Calculated properties

With r2SCAN+rVV10, we obtain for the band of the Si-O stretch of OH bonded to Si (mixed with the motion of the slab's own bonds; bend of OH bonded to Si; 7 modes per cell) at the reacting site before the step Hf-O-H* + HfCl4 → Hf-O-HfCl3* + HCl (earlier: HfCl4 binds at O-H and loses Cl as HCl, then H2O replaces the grafted group's Cl with OH, releasing HCl (three times)) on α-cristobalite SiO2(101) with 4.9 single silanols per nm² (1.6 nm² cell) (remark: such values missed their lab check in r2SCAN+rVV10) a lowest harmonic frequency in the band of 891 cm⁻¹ and a harmonic vibrational frequency of the band's highest mode of 981 cm⁻¹.
With DFT (r2SCAN), we obtain for a metal with a share of the trapped electrons at an O vacancy holding one H (charge -1; with two electrons trapped on metals) in a-In–Ga–Zn–O with cation ratio In:Ga:Zn = 4:1:1 (remark: such values missed their lab check, which had only other elements; a learned potential made the glass; most sites may ionize in a larger cell; some sites aren't minima in HSE06; some sites include a lasting rearrangement of the glass; most sites are probably less stable than at charge +1) a mean absolute value of C_Q(In-115) over the 4 sites bonded to 4 O plus 1 H of 192 MHz and a mean absolute ¹¹⁵In NQCC (C_Q) for the 4 sites with 5 O in the first coordination shell of 200 MHz.
Calculations on the gas-phase protolysis TaH3Cp2 + HI → TaH3CpI + CpH with r2SCAN-D4//ωB97X-D3(BJ) (remark: the same calculation in ωB97M-V missed its lab check on transition metals' reaction enthalpies) yield an enthalpy change from reactants to products at 298 K of 73.2 kJ mol⁻¹.
Calculations on a Ga atom (bonded to 5 O; 3.25 Å from the defect) at interstitial H (charge +1; as a hydroxyl; nearest metals Ga at 2.5 Å, Ga at 2.5 Å, Ga at 2.8 Å, Ga at 2.9 Å and Ga at 3.2 Å) in amorphous Ga2O3 with DFT (r2SCAN) (remark: such values missed their lab check; a learned potential made the glass; includes a lasting rearrangement of the glass) yield a ⁷¹Ga QCC (C_Q) of -9.3 MHz and a quadrupolar asymmetry of 0.54.
With RPBE//rev-vdW-DF2, we obtain for CH3 adsorbed on Rh(100) (remark: the same calculation in rev-vdW-DF2 missed its lab check) an adsorption energy, with more negative values meaning stronger binding of -1.59 eV and a formation energy relative to CH4(g) and H2(g) of 0.78 eV.
Calculations on an ordered alloy with Mg on 1 of 16 Ge sites in Ge (germanium) in Fd-3m, no. 227 (Ge15Mg (F-43m), uncharged cell, stretched in the [111] direction with all other strains free to relax) with DFT (r2SCAN) yield an E_strain at tensile strain ε = 15% of 130.7 meV atom⁻¹, an E_strain at tensile strain ε = 17.5% of 170.6 meV atom⁻¹ and an E_strain at tensile strain ε = 20% of 210.7 meV atom⁻¹.
Calculations on the reaction Si-O + HBr → Si-Br + H-O of one molecule with one Si-O bond in low-k organosilicate glass (SiCOH) with a 1:3 CH3:Si ratio (Si30C10O55H30 supercell) (minimum encountered when sampling such bonds) with r2SCAN on r2SCAN+rVV10 geometries (remark: barely checked against measurements; the glass is a bond-switching model; probably about 0.2 eV too low, to judge by coupled cluster on molecules; the attacked bond doesn't fully break) yield a transition-state energy relative to the gas-phase molecule and pristine glass of 0.93 eV.
Calculations on the gas-phase dissociation Ti(C5Me5)H3 → Ti(C5Me5)H2 + H with B2GP-PLYP-D3(BJ)//ωB97X-D3(BJ) (remark: not checked against measurements) yield a dissociation energy at 0 K of 2.51 eV.
With DFT (PBEsol), we obtain for a single carbon atom on the (100) face of gold (remark: the same calculation in r2SCAN+rVV10 missed its lab check on barriers) an adatom migration barrier for hopping in the most favourable direction of 0.698 eV.
Calculations on the adsorbed product of the step OMe* → O* + CH3* (earlier: OMe is adsorbed alone) on bare (111)-oriented platinum surface (at a coverage of 0.94/nm²) with r2SCAN on r2SCAN+rVV10 geometries (remark: the program warned about the relaxation's electronic state; the product may have lower forms) yield a Φ_(surface+adsorbate) of 5.50 eV.
Calculations on Al(CH3CH(CH2)CH3)(iPr-amd) adsorbed on Al/Cu-terminated θ-CuAl2(101) (iPr-amd: N,N'-diisopropylacetamidinate) with optB88-vdW//rev-vdW-DF2 (remark: the same calculation in rev-vdW-DF2 missed its lab check) yield a formation energy w.r.t. Al(s) + CH4(g) + NH3(g) + H2(g) of 6.27 eV.
Calculations on H loss from cyclo[CCHCHCHCH]* to the surface, giving cyclo[CCCHCHCH]* + H*, on Si/Ti-terminated Ti5Si3(0001) with r2SCAN+rVV10//rev-vdW-DF2 (remark: the same calculation in rev-vdW-DF2 missed its lab check; run without spin, with rev-vdW-DF2's change with spin added; the program warned about an electronic state) yield an Ea from the adsorbed reactant of 0.31 eV.
Calculations on the 12 non-hydroxyl O atoms (those within 4 Å of the defect) at interstitial H (charge +1; as a hydroxyl; nearest metals Zn at 2.5 Å, Ga at 2.5 Å, Zn at 2.5 Å, In at 2.7 Å and In at 2.7 Å) in a-In–Ga–Zn–O with cation ratio In:Ga:Zn = 2:1:2 with DFT (r2SCAN) (remark: not checked against measurements; a learned potential made the glass; includes a lasting rearrangement of the glass; without the cell's charged background, about 0.2 eV higher per unit of positive charge) yield an initial-state contribution to the mean oxygen 1s binding-energy shift from the same atoms in the absence of the defect of 0.00 eV.
With DFT (PBEsol), we obtain for nitrogen-vacancy-assisted migration of nitrogen-site arsenic in θ-tantalum mononitride in P-6m2, no. 187 (path: the lowest for long-range travel within one plane) (remark: a rival form or path lies close; a doubtful electronic state; not checked against measurements) a lowest principal component of the activation elastic dipole tensor, transition state minus the orientation average of the ground state (positive if the crystal expands) of -1.9 eV, an intermediate principal value of the saddle-point elastic dipole tensor relative to the orientation-averaged ground state (positive = expansive) of 1.0 eV and a max. principal value of the migration dipole tensor, transition state minus orientational average of the ground state (> 0 for expansion) of 10.4 eV.
With HISS, we obtain for interstitial O in amorphous Ga-Zn oxide (Ga:Zn = 1:2) (at a site where it rests at charge 0 as a peroxide ion, with O bonded to Ga at 1.94 Å, Ga at 1.94 Å, and O bonded to Zn at 2.05 Å, Zn at 2.06 Å) (remark: a learned potential made the glass; not checked against measurements, and a related check on crystals missed; a single hole may be bound too weakly; one site in one model) a (0/−1) charge transition level below the CBM of 1.55 eV and a (0/−1) charge transition level above the VBM of 2.15 eV.
With r2SCAN+rVV10, we obtain for the reaction Si-O + NH3 → Si-NH2 + H-O of one molecule with one Si-O bond in amorphous SiOₓ with x = 1.5 (modelled as Si44O66) (at one 1.64 Å bond picked for a low transition state, with the attacked Si bonded to 3 O and 1 Si, and the leaving O to 2 Si at an angle of 141° to the bond, in the product) (remark: the glass is a bond-switching model) an internuclear distance r between the attacked silicon and the leaving oxygen of 2.69 Å, a distance between the attacked Si and the N of the molecule of 1.75 Å, a N(molecule)–H(transferred) distance of 1.59 Å and an internuclear distance r from the migrating H to the leaving-group O of 1.02 Å.